First-principles data

Ti₇Cu₃Al₄ (P4mm, #99) by EAM (force field) -> volume 16.2 Å³/atom
CrFeNi₂ (P4mm, #99) by r2SCAN meta-GGA (remark: doubtful) -> volume 10.9 Å³/atom